Computed values

When BaPbTeO₆ (P312) is calculated with DFT (r2SCAN), the density is 6.301 g/cm3, the average nearest-neighbor distance is 2.053 Å, the lattice parameter a is 5.500 Å, the c is 5.715 Å and the mean distance d_avg of the 6 nearest atoms from the Ba site is 2.713 Å.